Simulation summary

OH-terminated α-quartz SiO2(0001) (geminal silanols, 9.7 OH/nm²), etch step (*O)SiF3 + SF4(g) → *OSF3 + SiF4(g) (SF4 breaking the last Si-O back bond; once the site has reacted with 1 HF), 1.44 nm² cell by HSE06-D3(BJ)//r2SCAN+rVV10 with a ωB97M-V cluster correction (remark: not checked against measurements; a better way to the gas may need less) → desorption energy of the gas-phase product 0.02 eV